Mn3Si in Fm-3m, -3.6% uniaxial strain along [001], other dimensions held / PET-OMat-S (machine-learned potential) (remark: without LO-TO splitting) / highest zone-center phonon 382 cm-1
Sr2CaGaN3 in P4/mmm / GGA-PBEsol (remark: without LO-TO splitting) / highest zone-center phonon 808 cm-1
cubic Sn6SiO8 in F-43m, #216 / GGA-PBEsol (remark: without LO-TO splitting) / highest zone-center phonon 822 cm-1
tetragonal NbCu2 in I4/mmm, #139, on the lattice of NbNi2 / vdW-DF3-opt1 (remark: without LO-TO splitting) / highest zone-center phonon 298 cm-1
tetragonal La2Ni3P4 in P-4m2, #115 / GGA-PBEsol (remark: without LO-TO splitting) / highest zone-center phonon 338 cm-1
rhombohedral HgGa4P4S in R3m, #160 / r²SCAN (remark: without LO-TO splitting) / highest zone-center phonon 387 cm-1
tetragonal La4Pt3O8 in I4/mmm, #139 / r²SCAN (remark: without LO-TO splitting) / highest zone-center phonon 581 cm-1
orthorhombic K2NaLiSSe in Pmm2, #25 / r²SCAN (remark: without LO-TO splitting) / highest zone-center phonon 303 cm-1
rhombohedral SnSi3 in R3m, #160 / GFN1-xTB (tight binding) (remark: without LO-TO splitting) / highest zone-center phonon 463 cm-1
Cu2HgSiS4 in Pc, +1.5% shear strain between [001] and [010] / r²SCAN (remark: without LO-TO splitting) / highest zone-center phonon 512 cm-1
orthorhombic HgZn2SeTe2 in Imm2, #44, -0.5% uniaxial strain along [010] / Stillinger-Weber (force field) (remark: without LO-TO splitting) / highest zone-center phonon 301 cm-1
orthorhombic Sr3PbSe4 in Pmmm, #47 / PET-OMat-S (machine-learned potential) (remark: without LO-TO splitting) / highest zone-center phonon 149 cm-1
monoclinic Ba2Nb2O7 in C2/m, #12, +3% uniaxial strain along [010] / r²SCAN (remark: without LO-TO splitting) / highest zone-center phonon 891 cm-1
Hg2Zn3S2Te3 in Imm2 / Stillinger-Weber (force field) (remark: without LO-TO splitting) / highest zone-center phonon 415 cm-1
rhombohedral GaAlNP in R3m, #160 / GGA-PBEsol (remark: without LO-TO splitting) / highest zone-center phonon 667 cm-1
monoclinic CaTlSbBr2Cl4 in C2, #5, +3% uniaxial strain along [001] / r²SCAN (remark: without LO-TO splitting) / highest zone-center phonon 240 cm-1